Calculations on the F-43m phase of InP with Ge-for-In substitution at 6.25% of the In positions (doping level 1.2×10²¹ cm⁻³) (neutral dopants in a periodic supercell, lattice constants fixed at the undoped r2SCAN+rVV10 values, without SOC) with HSE06 on r2SCAN geometries (remark: not checked against measurements; its carriers are neither clearly free nor bound) yield a total moment μ_tot per dopant of 0.50 Bohr magnetons, a local spin moment m_Ge of 0.08 Bohr magnetons and a spin moment on the atoms adjacent to Ge of 0.16 Bohr magnetons.